Calculated properties

| Formula | Symmetry | System | Theory | Remark | Result |
|---|---|---|---|---|---|
| beta-Sn | I41/amd, tetragonal | (001) plane strained biaxially by +1.6% | PBE | - | DOS near EF (about ±0.2 eV) 0.477 states/eV per atom; mean Fermi velocity ⟨vF⟩ 12.96 10⁵ m/s |
| CdPb2S2Se | I4/mmm, tetragonal | - | PBE | - | DOS near EF (about ±0.2 eV) 0.016 states/eV per atom |
| TiMo2Al | P4/mmm, tetragonal | - | LDA (VWN) | - | DOS near EF (about ±0.2 eV) 0.707 states/eV per atom; mean Fermi velocity ⟨vF⟩ 3.883 10⁵ m/s |
| BaAu2 | P6/mmm, hexagonal | (10-10) plane strained biaxially by -0.5% | LDA | - | DOS near EF (about ±0.2 eV) 0.334 states/eV per atom; mean Fermi velocity ⟨vF⟩ 6.104 10⁵ m/s |
| IrCuAl2 | P-6m2, hexagonal | fixed AgCuAl2 cell | r²SCAN | - | DOS near EF (about ±0.2 eV) 0.524 states/eV per atom |
| Hf2ZrCN2 | P-3m1, trigonal | - | PBEsol | - | DOS near EF (about ±0.2 eV) 0.275 states/eV per atom; G_Hill 180.6 GPa; Young's modulus E in the Hill approximation 442.2 GPa; elastic stiffness coefficient c11 501.9 GPa; elastic stiffness coefficient c12 136.1 GPa; elastic stiffness coefficient c13 165.9 GPa |
| TaMoCN | P3m1, trigonal | - | PBEsol | - | DOS near EF (about ±0.2 eV) 0.259 states/eV per atom; direction-averaged Drude plasma frequency 3.432 eV; ħω_p,ab 3.524 eV; c-axis unscreened plasma energy 3.240 eV; orientation-averaged ρλ product 22.92 10⁻¹⁶ Ω m²; basal-plane ρλ 22.92 10⁻¹⁶ Ω m² |
| In2AlP2Sb | P3m1, trigonal | fixed Ga2AlP2Sb cell | PBEsol | - | DOS near EF (about ±0.2 eV) 0.134 states/eV per atom |
| ZrGeSb | P4/nmm, tetragonal | fixed TiGeSb cell | LDA | - | DOS near EF (about ±0.2 eV) 0.290 states/eV per atom |
| TiSiN | I-4m2 | - | LDA | - | DOS near EF (about ±0.2 eV) 0.736 states/eV per atom |
| B2 CoGa | Pm-3m | - | LDA | - | DOS near EF (about ±0.2 eV) 0.600 states/eV per atom; mean Fermi velocity ⟨vF⟩ 2.807 10⁵ m/s; G_Hill 75.21 GPa; Young's modulus E in the Hill approximation 202.3 GPa; elastic stiffness coefficient c11 262.9 GPa; elastic stiffness coefficient c12 195.2 GPa |
| Ta3WC2 | P3m1 | - | RPBE | - | DOS near EF (about ±0.2 eV) 0.311 states/eV per atom |
| CaNi2P2 | I4/mmm, tetragonal | fixed CaNi2Si2 cell | PBEsol | - | DOS near EF (about ±0.2 eV) 0.479 states/eV per atom |
| AuCu3-type LuPd3 | - | - | PBE | doubtful | DOS near EF (about ±0.2 eV) 0.571 states/eV per atom |
| MoZrTiN3 | I4mm, tetragonal | - | PBEsol | - | DOS near EF (about ±0.2 eV) 0.496 states/eV per atom |
| SiTaC2 | R-3m | - | PBE | - | DOS near EF (about ±0.2 eV) 0.264 states/eV per atom; mean Fermi velocity ⟨vF⟩ 6.557 10⁵ m/s |